Computed values

* trigonal Ba6Mg6AsP5H6 (P31m, No. 157): HSE06 calculated band gap 2.6 eV
* trigonal CaScPt2Ga2 (P-3m1, No. 164), (11-20) facet, 4.4 Å thin film: HSE06 calculated band gap 0.0 eV
* orthorhombic TaWSi (Ima2, No. 46), (010) facet, 9.0 Å thin film: vdW-DF-cx calculated band gap 0.0 eV
* rhombohedral HgIn4P4S (R3m, No. 160): N12-SX calculated band gap 1.3 eV
* triclinic AgAuHg2S2 (P-1, No. 2): GW (G₀W₀@r²SCAN) calculated band gap 1.4 eV
* tetragonal Mn3Co4Ga (I4/mmm, No. 139), (100) facet, 6.0 Å thin film: HSEsol calculated band gap 0.0 eV
* monoclinic Mg2HgSe3 (Cc, No. 9), (010) facet, 19.1 Å thin film: HSE06 calculated band gap 2.4 eV
* orthorhombic Rh2Sn (Pnma, No. 62), (110) facet, 6.7 Å thin film: HSE06 calculated band gap 0.0 eV
* orthorhombic Sc5Co2In4 (Pbam, No. 55), (100) facet, 11.2 Å thin film: r2SCAN calculated band gap 0.0 eV
* tetragonal La3Cr2N6 (I4/mmm, No. 139): HSE06 calculated band gap 0.0 eV
* orthorhombic CsKS (Pnma, No. 62): SCAN calculated band gap 3.0 eV
* orthorhombic Y3Sn2Ge2 (Cmcm, No. 63): LDA calculated band gap 0.0 eV